r²SCAN+rVV10 gives SrInAs (Pnma) an elastic tensor component C$_{44}$ of 28.7 GPa, an elastic tensor component C$_{55}$ of 25.4 GPa and an elastic tensor component C$_{66}$ of 24.5 GPa. DFT-r2SCAN predicts that triclinic Pd$_6$LaSb$_3$ (P1) has a Sb 5s electron count per atom (filled states) of 1.6, a mean energy of the filled antimony 5s states measured from the Fermi level of -9.84 eV, a Sb 5p electron count per atom (filled states) of 3.3 and a mean energy of the filled antimony 5p states measured from the Fermi level of -3.92 eV. DFT-r2SCAN gives orthorhombic In$_2$ZnPt$_2$PdZr$_3$ (Amm2) a shortest Pd–Zn bond length of 2.57 Å, a shortest Pd–In bond length of 2.69 Å, a shortest Pt–Zn bond length of 2.70 Å and a shortest Zr–Pt bond length of 2.78 Å. DFT-r2SCAN gives Hf4FeRh3 (P4/mmm) a DOS at E$_F$ of 0.60 per eV per atom.